DFT results

Within BEEF-vdW, intermetallic BaPt$_{2}$Ga$_{2}$ in P4/nmm, No. 129 is found to have a density of states within about 0.4 eV of the Fermi level of 0.526 states/eV per atom.
Within r2SCAN meta-GGA, Nb-site Y in intermetallic NbW$_{2}$ in Fd$\bar{3}$m, No. 227 (1 of 8 replaced) is found to have a density of states within about 0.4 eV of the Fermi level of 0.740 states/eV per atom.